## α-cristobalite SiO2(101) with 4.9 single silanols per nm², reaction O-SiHMe2* + H → O-SiHMe(CH2)* + H2 (hydrogen abstraction by a radical; following O-H* + SiH2Me2 → O-SiHMe2* + H2; the grafted Si is bonded to one O of the surface), 1.63 nm² cell
HSE06-D3(BJ)//r²SCAN+rVV10 results
calculated thin-slab band gap with surface states for the starting surface: 7.05 eV
pre-reaction HOMO level of the slab relative to E_vac: -8.27 eV
lowest unoccupied eigenvalue of the slab prior to the step (E_vac = 0): -1.22 eV
calculated transition-state bandgap of the thin slab with surface states included: 3.27 eV
calculated E_gap (thin slab, incl. surface states, after reaction, any gas product removed): 3.89 eV
energy of the slab's highest occupied state with respect to vacuum after reaction and desorption of any gaseous byproduct: -6.86 eV

## H-Si(111) surface with each top Si atom singly terminated, etch step (*Si)SiBr3 + H2O(g) → *SiH + SiBr3(OH)(g) (H2O breaking the last Si-Si back bond), supercell cross-section 1.15 nm²
HSE06-D3(BJ)//r²SCAN+rVV10 results
remark: its k-points omit Γ, so the gap may be too wide
calculated electronic band gap of the thin slab prior to the step, with surface states included: 1.85 eV
E_HOMO (slab, before reaction, vs. vacuum): -5.59 eV
vacuum-referenced lowest unoccupied eigenvalue of the slab prior to the step: -3.74 eV
calculated transition-state bandgap of the thin slab with surface states: 1.85 eV
calculated gap between the highest occupied and lowest unoccupied levels of the thin slab, surface states included, after the step and loss of any gaseous product: 1.85 eV
slab HOMO energy vs. vacuum after reaction, with any gas-phase product removed: -5.27 eV

## Si3N4 (amorphous, surface F: 4.3 nm⁻², surface NH: 4.3 nm⁻²), etch step (*N)SiF3 + HF(g) + HF(g) → *NH + HF(g) + SiF4(g) (HF breaking the last Si-N back bond, with a second HF as the proton's relay; once the site has reacted with 2 HF), Si site with initial Si-F bond lengths of 1.57, 1.57 and 1.58 Å and Si-N of 1.68 Å, cleavage of the 1.68 Å bond, 1.16 nm² surface cell
HSE06-D3(BJ)//r²SCAN+rVV10 results
remark: one patch of a glass that a learned potential made; one site of one small amorphous model; the reference surface relaxed to a lower form; the surface is metastable, as it has a lower form
calculated electronic band gap of the thin slab prior to the step, with surface states included: 5.09 eV
E_HOMO (slab, before reaction, vs. vacuum): -7.08 eV
vacuum-referenced lowest unoccupied eigenvalue of the slab prior to the step: -2.00 eV